Calculated properties

Within PBEsol, harmonic, NdZn2 (space group Imma, orthorhombic) is found to have a Zn-sublattice mean force constant with the PBEsol functional of 73 N/m.